Calculated properties

## HgS in Pnma, temperature: 300
derived from AMSET without the carriers' screening of phonons (r2SCAN's bands fitted to HSE06's, with spin-orbit coupling), and from the phonons' Boltzmann equation (r2SCAN+rVV10) results
peak n-type ZT at 900 K with the lattice thermal conductivity scaled from 300 K: 1.54

## WYRaRbO6 in F-43m, temperature: 300
derived from AMSET without the carriers' screening of phonons (r2SCAN's bands fitted to HSE06's, with spin-orbit coupling), and from the phonons' Boltzmann equation (r2SCAN) results
peak n-type ZT at 900 K with the lattice thermal conductivity scaled from 300 K: 0.39

## LiMoO2 in P-1
derived from AMSET without the carriers' screening of phonons (r2SCAN's bands fitted to HSE06's, with spin-orbit coupling), and from the phonons' Boltzmann equation (r2SCAN) results
peak n-type ZT at 900 K with the lattice thermal conductivity scaled from 300 K: 0.26

## magnesium polonide in R-3m, temperature: 900, bands: hse06, carriers: electrons, doping: 19
derived from AMSET without the carriers' screening of phonons (r2SCAN's bands fitted to HSE06's, with spin-orbit coupling), and from the phonons' Boltzmann equation (r2SCAN+rVV10) results
peak n-type ZT at 900 K with the lattice thermal conductivity scaled from 300 K: 1.09

## BiNiLa in F-43m, temperature: 300
derived from AMSET without the carriers' screening of phonons (r2SCAN's bands fitted to HSE06's, with spin-orbit coupling), and from the phonons' Boltzmann equation (r2SCAN) results
peak n-type ZT at 900 K with the lattice thermal conductivity scaled from 300 K: 2.74

## magnesium telluride in P63/mmc, temperature: 900, bands: hse06, carriers: electrons, doping: 19
derived from AMSET without the carriers' screening of phonons (r2SCAN's bands fitted to HSE06's, with spin-orbit coupling), and from the phonons' Boltzmann equation (r2SCAN+rVV10) results
peak n-type ZT at 900 K with the lattice thermal conductivity scaled from 300 K: 0.81

## ordered NaIn0.5Al0.5Ge2 in Cc, temperature: 300
derived from AMSET without the carriers' screening of phonons (r2SCAN's bands fitted to HSE06's, with spin-orbit coupling), and from the phonons' Boltzmann equation (r2SCAN+rVV10) results
peak n-type ZT at 900 K with the lattice thermal conductivity scaled from 300 K: 3.37

## ordered Mg0.125Cd0.875Te2 in P-4
derived from AMSET without the carriers' screening of phonons (r2SCAN's bands fitted to HSE06's, with spin-orbit coupling), and from the phonons' Boltzmann equation (r2SCAN+rVV10) results
peak n-type ZT at 900 K with the lattice thermal conductivity scaled from 300 K: 1.95

## ordered MoTe1.5Se0.5 in P63/mmc, temperature: 300
derived from AMSET without the carriers' screening of phonons (r2SCAN's bands fitted to HSE06's, with spin-orbit coupling), and from the phonons' Boltzmann equation (r2SCAN+rVV10) results
peak n-type ZT at 900 K with the lattice thermal conductivity scaled from 300 K: 0.76

## ThZr6Ni7In3PbBi3 in R3, temperature: 300
derived from AMSET without the carriers' screening of phonons (r2SCAN's bands fitted to HSE06's, with spin-orbit coupling), and from the phonons' Boltzmann equation (r2SCAN+rVV10) results
peak n-type ZT at 900 K with the lattice thermal conductivity scaled from 300 K: 1.57

## MoZnBa2O6 in Fm-3m, temperature: 300
derived from AMSET without the carriers' screening of phonons (r2SCAN's bands fitted to HSE06's, with spin-orbit coupling), and from the phonons' Boltzmann equation (r2SCAN+U) results
peak n-type ZT at 900 K with the lattice thermal conductivity scaled from 300 K: 0.21

## wurtzite GaSb in P63mc, temperature: 300
derived from AMSET without the carriers' screening of phonons (r2SCAN's bands fitted to HSE06's, with spin-orbit coupling), and from the phonons' Boltzmann equation (r2SCAN) results
peak n-type ZT at 900 K with the lattice thermal conductivity scaled from 300 K: 0.49

## PdSeS in P212121, temperature: 300
derived from AMSET without the carriers' screening of phonons (r2SCAN's bands fitted to HSE06's, with spin-orbit coupling), and from the phonons' Boltzmann equation (r2SCAN+rVV10) results
peak n-type ZT at 900 K with the lattice thermal conductivity scaled from 300 K: 1.01

## ordered In0.25Ga0.25Al0.5Sb in I-4, temperature: 300
derived from AMSET without the carriers' screening of phonons (r2SCAN's bands fitted to HSE06's, with spin-orbit coupling), and from the phonons' Boltzmann equation (r2SCAN+rVV10) results
peak n-type ZT at 900 K with the lattice thermal conductivity scaled from 300 K: 0.61